First-principles data

DFT-r2SCAN gives substitutional In on an Al site near the amorphous Al₂O₃/amorphous InGaZnO₄ interface (4.5 Å into the amorphous Al2O3 from interface 2, at a site bonded to 5 O, Fermi level at the VBM of amorphous InGaZnO4, against tetragonal In and fcc Al) (remark: one site in one model; not converged with the cell's size; not checked against measurements) a formation energy (charge 0) of 4.08 eV.